{"formula": "CoAg₄", "sg": "P-1", "xc": "revPBE", "net spin moment [μ_B/atom]": 0.0}
{"formula": "delta-titanium hydride", "case": "uniaxial strain ε = -2.4% along [111]", "xc": "LDA", "DOS near E_F (about ±0.2 eV) [states/eV per atom]": 0.508, "Fermi-surface average of v_F [10⁵ m/s]": 2.075, "strain energy E_s [meV per atom]": -1.009, "uniaxial stress σ (positive in tension) [GPa]": 0.457}
{"formula": "Li₂H₆SeSO₁₀", "sg": "P1", "xc": "PBEsol", "bulk modulus B_0 [GPa]": 18}
{"formula": "KCdI₂Br", "sg": "P4/mmm", "xc": "AM05", "E_f [eV atom⁻¹]": -1.0}
{"formula": "WVS₂Se₂", "sg": "P3m1", "xc": "PBE+D3(BJ)", "ρ [g/cm3]": 6.956, "average nearest-neighbor distance [Å]": 2.418, "a-axis length [Å]": 3.215, "lattice parameter c [Å]": 12.19, "W-site bond length averaged over the 6 nearest neighbours [Å]": 2.471}
{"formula": "RuPt2NiGe4", "sg": "Pm", "xc": "PBEsol", "mean atomic volume [Å³ per atom]": 15}
{"formula": "Co₄InBi", "sg": "P-6m2", "xc": "SevenNet-0 (machine-learned potential)", "mean atomic volume [Å³ per atom]": 15}
{"formula": "CuBiTeCl2", "sg": "Cmcm", "xc": "optB88-vdW", "mean atomic volume [Å³ per atom]": 27}